Formula & Space group & System & Functional & Remark & E$_{surf}$ with the bulk solid and H$_2$ molecules as reference states [J/m^2] \\
\hline
4H-germanium & P6$_3$/mmc, hexagonal & (0001) surface, 20.0 Å film, hydrogen-capped & DFT (PBE) & - & 0.259 \\
SnSiGe$_2$ & R3m, rhombohedral & (11-20) surface, 8.3 Å film, hydrogen-capped & DFT (PBE) & - & 0.236 \\
zinc-blende SiGe & F-43m, cubic & (110) surface, 4.0 Å film, hydrogen-capped & DFT (LDA) & doubtful: it includes the strain energy of another functional's geometry & 0.052 \\
3C-SiC & F-43m & (110) surface, 4.6 Å film, hydrogen-capped & DFT (PBEsol) & - & -0.033 \\
SnGe & P63mc & (11-20) surface, 4.3 Å film, hydrogen-capped & DFT (PBEsol) & - & 0.392 \\
silicon & Ia-3, cubic & (110) surface, 7.1 Å film, hydrogen-capped & DFT (PBEsol) & doubtful: it includes the strain energy of another functional's geometry & 0.149 \\
diamond (carbon) & - & (110) surface, 7.5 Å film, hydrogen-capped & MACE-MPA-0 (machine-learned potential) & - & -1.629 \\